r²SCAN+SOC run on Na2AgAuTe2 in Ama2 (remark: doubtful: it includes the strain energy of another functional's geometry) finished: energy relative to the P-6m2 ordering = 4.359 meV/atom